formula & space group & case & method & remark & result \\
\hline
single adatom of Au at a step of type A (square microfacet) on Ag(111) & - & - & PBEsol & the same calculation in r2SCAN+rVV10 missed its lab check on barriers & hopping barrier on the upper terrace 0.089 eV; hopping barrier along the step's foot 0.390 eV; barrier for descending the step by a hop, from its upper edge 0.443 eV; Ehrlich-Schwoebel barrier by a hop (descent saddle less terrace saddle) 0.313 eV; barrier for descending the step by exchange, from its upper edge 0.270 eV; Ehrlich-Schwoebel barrier by exchange (descent saddle less terrace saddle) 0.141 eV \\
periclase (magnesia) & - & F substitutional on O next to a Sc substitutional on Mg, charge 0, spin 1, about Cs symmetry, nucleus: Mg with 5 O at 2.03 to 2.14 Å, 2.93 Å from the atom with the most spin, mean of 2 alike & HSE06 & the ground state is unsure; the isotropic part lacks core polarization & isotropic ²⁵Mg hyperfine coupling a -33.9 MHz; axial ²⁵Mg hyperfine coupling b (A∥ = a + 2b) -1.50 MHz \\
Ti2N & P42/mnm & Zn migration by the vacancy mechanism, on Ti's site, paired with a vacancy of Ti & optB86b-vdW on r2SCAN geometries & not checked against measurements & solute-vacancy binding energy (positive if they attract) 0.27 eV \\
gas-to-solid reaction forming one HfSi$_{2}$(s) from HfI$_{4}$(g) and 4 SiH$_{4}$(g), with 2 SiI$_{2}$(g) and 8 H$_{2}$(g) as by-products & - & - & optB88-vdW//rev-vdW-DF2 & this method missed its lab check, putting depositions too far uphill & electronic reaction energy 3.17 eV; reaction free energy with each gas at 1 bar (200 °C) 0.12 eV; reaction free energy with each gas at 1 bar (300 °C) -0.45 eV; reaction free energy with each gas at 1 bar (400 °C) -1.05 eV \\
4H-SiC(0001), with one H on each top Si atom, after replacing 9.2 H per nm² by I & - & 0.98 nm² cell & r2SCAN+rVV10 & a rebuilt layer, which a real surface needn't reach; from a provisional projection; on the hexagonally stacked one of this polytype's two terraces & mean ICOHP of the intact back bonds to C before the modification (surface Si bonded to 1 I of the added atoms) -7.02 eV; mean ICOHP of the intact back bonds to C after the modification (surface Si bonded to 1 I of the added atoms) -7.27 eV \\
adsorbate-free CoSi$_{2}$(111) cut to expose an intact Si-Co-Si sandwich layer & - & O atom (bonded to C, and to Si of the surface) of intact adsorbed Co2(CO)8, adsorbate coverage of 0.91 per nm² & RPBE ΔSCF on r2SCAN+rVV10 geometries & not checked against measurements; at best metastable, as a reacted form is lower & core-level O 1s binding-energy shift (relative to O bonded to C in gaseous Co2(CO)8, a mean over 6 such atoms, after adding the adsorbate-free surface's work function) -3.11 eV \\
α-cristobalite SiO$_{2}$(101) surface with 4.9 single silanol groups per nm² & - & C atom (in C8H23N4Ta; bonded to 3 H and N; one of 7 alike) of the adsorbed product of the step O-Ta(NMe2)4* + H → O-Ta(NMe2)3(NMeCH2)* + H2 (earlier: Ta(NMe2)5 binds at O-H and loses NMe2 as HNMe2), adsorbate coverage of 0.61 per nm² & HSE06 ΔSCF on r2SCAN+rVV10 geometries & its lab check passed, but had no case like this; the product may have lower forms & core-level C 1s binding energy (from the vacuum level of the adsorbate-free surface, calibrated to one measured line) 291.00 eV \\
rhombohedral perovskite lanthanum aluminum oxide & - & Br substitutional on O, best-case growth conditions for incorporation, μ_Br = -2.8 eV and μ_O = -5.45 eV with the elemental standard states as zero & r2SCAN with HSE06 band edges & not converged with the cell's size; not checked against measurements & formation energy with Fermi level at valence band top (charge +1) 1.54 eV; formation energy with Fermi level in mid gap 4.20 eV \\
Cl-terminated Si(111) with one Cl per top-layer Si atom & - & etch step (*Si)2SiCl2 → the surface without it + SiCl2(g) (SiCl2 leaving; once the site has reacted with 1 Cl2), surface unit cell of 1.15 nm² & rev-vdW-DF2//r2SCAN+rVV10 & r2SCAN+rVV10 missed its lab check on barriers; a structure isn't fully relaxed; an adsorbed atom starts beneath the surface; includes the strain of a crowded layer; its electronic state is in doubt & activation barrier 0.78 eV \\
amorphous In$_{2}$O$_{3}$ & - & In atom (bonded to 5 O at 2.06 to 2.20 Å), sample 6, generated by quenching, no defect introduced & LAK on r2SCAN geometries & such values missed their lab check, which had only other elements; a learned potential made the glass & quadrupole coupling C_Q of ¹¹⁵In 189 MHz \\
aqueous Si–N bond cleavage in Si(NH$_{2}$)(OH)$_{2}$-NH$_{2}$ (Si3N4 cluster model) by H2O with the assistance of NH$_{3}$ & - & plus 3 explicit H2O, etchant conc. 1 M, proceeding associatively & r2SCAN-D4/SMD//B3LYP-D4 & this method missed its lab check; ωB97M-V's Si-N barriers are far below those from measured etch rates & Gibbs energy barrier at 25 °C (largest rise from the reactants or any minimum reached first) 41.2 kJ/mol; log10 of the Eyring rate per bond in s⁻¹ (25 °C, 1 mol/L of etchant) 5.6 \\
GaInS$_{2}$Se monolayer of the α-In$_{2}$Se$_{3}$ structure type, stacked S-Ga-Se-In-S upward from the bottom & - & polarization-flipped form with the fourfold metal on top, at the lattice of the polar form with the fourfold metal at the bottom & r2SCAN+rVV10 & not checked against measurements & Ga-S distance (Ga with 6 neighbors) 2.44 Å; Ga-Se distance (Ga with 6 neighbors) 2.71 Å; In-S distance (In with 4 neighbors) 2.50 Å; In-Se distance (In with 4 neighbors) 2.51 Å \\
ZrO$_{2}$ in the antipolar Pbca structure, dual-substituted on the cation sublattice with 3.12% Zn and 3.12% Mo & - & fully relaxed, single Zr$_{30}$ZnMoO$_{64}$ SQS & PBEsol & not checked against measurements & energy relative to the polar Pca21 phase -10.4 meV per formula unit \\
fluorinated ($\bar{1}$11)-oriented slab of monoclinic HfO$_{2}$ with 18.3 × 10¹⁴ fluorine atoms per cm² & - & ligand transfer F* + Al(CH3)3 → CH3* + AlF(CH3)2, which hands CH3 to a top Hf atom (originally bonded to 5 F and 3 O; already with 1 CH3 in place of as many F), surface unit cell of 1.31 nm² & RPBE//r2SCAN+rVV10 & r2SCAN+rVV10 missed its lab check on barriers; a higher saddle may lie on the way; a surface atom is also pulled from its site; the starting surface has a lower form; the surface is metastable, as it has a lower form & activation barrier (from the adsorbed state) 0.72 eV; transition-state energy (relative to the separated reactants) 0.78 eV; reverse barrier (from the adsorbed products) 2.09 eV \\
monoclinic (P21/c) Hf0.75Zr0.25O2 with Ba on 3.12% of the cation sites and compensating vacancies on 1.56% of the O sites & - & stress-free, one quasi-random Hf23Zr8BaO63 cell & HSE06 on r2SCAN+rVV10 geometries & not checked against measurements & highest filled level relative to the polar Pca21 phase's (aligned at the anions) 0.05 eV; lowest empty level relative to the polar Pca21 phase's (aligned at the anions) 0.11 eV \\
O vacancy near the interface of SiO$_{2}$ on a Si$_{0.75}$Ge$_{0.25}$(110) layer strained to the Si lattice & - & d = 2.6 Å from interface 2 into a-SiO$_{2}$, local coordination 2 × Si & HSE06 & one site in one model; one charge is only metastable; its rebonding leaves an atom further out short of a bond; this method missed its lab check & transition level above valence band of Si0.75Ge0.25 (+2/0) -0.65 eV; transition level below conduction band of Si0.75Ge0.25 (+2/0) 1.55 eV; transition level above valence band of amorphous SiO2 (+2/0) 3.21 eV; transition level below conduction band of amorphous SiO2 (+2/0) 4.26 eV \\